Simulation summary

Compound & System & Method & Remark & Result \\
\hline
Zr-doped Σ7 (21$\bar{3}$0)[0001] symmetric tilt grain boundary of hcp Ru & A = 0.61 nm² per solute & r²SCAN & only its sign was checked against measurements; the host has moments that may be an artifact & Δ(2γ_int) per solute atom in the Rice-Wang model, solute in the as-cleaved position (negative = embrittling) 0.48 eV; change in ideal work of separation per area, solute remaining where cleavage leaves it 0.13 J/m^2 \\
Cl-for-Ir substitution at the Σ5 (310)[001] symmetric tilt grain boundary in IrAl of CsCl type & A = 0.85 nm² per solute & RPBE & not checked against measurements & Δ(2γ_int) per solute atom in the Rice-Wang model, solute in the as-cleaved position (negative = embrittling) -3.75 eV \\
Cl substituting for Si at the B20 CoSi(001)/Ti-terminated TiN(111) coincidence interface & 1 solute per 1.15 nm², 6:15 surface unit cell match, twist angle 0°, TiN strain 1.5% and -2.4% & r²SCAN & this method missed its lab check; an idealized interface, with no sites tried inside the TiN; may not be fully relaxed; the host has moments that may be an artifact; the interface was relaxed in a higher electronic state; the conductor would break within itself first & solute-induced change in the work of separation per solute atom in the Rice-Wang model, solute on the TiN side after fracture (negative = embrittling) -3.61 eV; solute effect on work of separation, ΔW$_{sep}$ per unit area, solute on the TiN cleavage surface -0.50 J/m^2 \\
H-doped Σ3 (111)[1$\bar{1}$0] symmetric tilt grain boundary of fcc Rh & A = 0.75 nm² per solute & PBEsol & only its sign in r2SCAN was checked against measurements & effect of solute on work of separation, per solute atom, Rice-Wang (positive = cohesion-enhancing, negative = embrittling), ground-state solute site on either fracture surface -0.82 eV \\